Computed values

compound  space group  method  DOS near E_F (about ±0.2 eV) [states/eV per atom]
Ge1 Si1 Ti3  No. 63  optPBE-vdW  0.866
N4 Ta2 V1 W1  No. 156  WC  0.255